First-principles data

Q: What does DFT (PBEsol) give for zinc-blende boron nitride (110) (8.9 Å thick)?
A: The average nearest-neighbor distance is 1.520 Å, the slab thickness d between the centres of the outermost atoms is 7.645 Å and the minimum atomic pair distance r_min is 1.454 Å.

Task: estimate the DFT (PBE) result for the (11-20) surface of ScInN2 (R-3m) (6.5 Å film).
Answer: E_vac − E_CBM 3.94 eV

Task: estimate the DFT-LDA result for a substitutional Cl impurity at the O site (Cl_O) (next to 1 Cd and 3 Ga) in Cd2InGa3O8 (#166) (1-in-16 replacement) (remark: doubtful: it includes the strain energy of another functional's geometry).
Answer: substitutional energy 2.58 eV

Q: What does DFT (PBE) give for the (110) surface of Ni2Cu3 (I4/mmm) (7.0 Å film)?
A: The computed Eg is 0.00 eV.

Task: estimate the PET-OMat-S (machine-learned potential) result for CdHg2Zn5S8 (Pm).
Answer: transverse sound velocity vt of the polycrystalline aggregate 2.183 km/s and θD^el 258.1 K

Q: What does HSE06@PBE give for the (010) surface of Cd3SeTe2 (Imm2) (13.5 Å film)?
A: The computed minimum direct band gap is 1.738 eV.

Task: estimate the SCAN result for a substitutional Ag impurity at the Tl site (Ag_Tl) in TlBi2 (#191) (1-in-12 replacement) (remark: doubtful: it includes the strain energy of another functional's geometry).
Answer: substitutional energy 0.64 eV

Q: What does DFT (PBEsol) give for SrMgO2 (001) (#62) (5.4 Å thick)?
A: The specific surface energy is 1.15 J/m2.

Q: What does PET-OMat-S (machine-learned potential) give for Sn substituting for Sc (site 1 of 2) in ScAlN2 (P-3m1) (1 in 12)?
A: The substitutional energy is 5.31 eV.

Task: estimate the DFT (PBE) result for a substitutional Sn impurity at the Al site (Sn_Al) (next to 1 Cu and 6 Pt) in Pt3CuAl4 (#146) (12.5% Sn doping).
Answer: density of states within about 0.4 eV of the Fermi energy 0.261 states/eV per atom

Task: estimate the HSE06@PBE result for ZrO2 (C2/m).
Answer: computed largest Eg near the Fermi energy 6.281 eV and computed electronic gap between occupied and empty levels 6.281 eV
Measurements on ZrO2 (phase not stated) find a band gap of 5.8 eV (gate oxide).

Task: estimate the DFT-LDA result for a neutral vacancy on the Sn sublattice (V_Sn) in MgSnN2 (magnesium tin nitride) (#160) (64 atoms per supercell).
Answer: avg. 1NN radial relaxation around the defect (+ outward, − inward) 0.255 Å and largest displacement of a host atom 0.391 Å

Task: estimate the r2SCAN meta-GGA result for RuCo5 (001) (#10) (6.2 Å thick).
Answer: magnetic moment per atom 1.72 μ_B/atom

Q: What does PBE+D3(BJ) give for SeS2 (selenium disulphide) (#5) (remark: doubtful)?
A: The CBM effective mass is 0.35 m_0.

Task: estimate the DFT (PBEsol) result for MgCuAl2 (001) (#63) (10.6 Å thick).
Answer: work function Φ 4.24 eV

Q: What does DFT (PBE) give for a neutral vacancy on the Cu sublattice (V_Cu) (site 1 of 2) in YBa2Cu3O7 (#47) (26 atoms per supercell) (remark: doubtful)?
A: The density of states within about 0.4 eV of the Fermi energy is 0.431 states/eV per atom.